Calculated properties

Task: estimate the RPBE result for an isolated Mo adatom on Cu(111) with 25% Ta in the top layer (remark: the same calculation in r2SCAN+rVV10 missed its lab check on metal adatoms; the adatom is metastable, as it's lower once it enters or rearranges the surface; the adatom is partly embedded, or the surface buckles under it; functionals disagree on its spin; the added element's arrangement is assumed).
Answer: adsorption energy from the free atom (negative if bound) -3.572 eV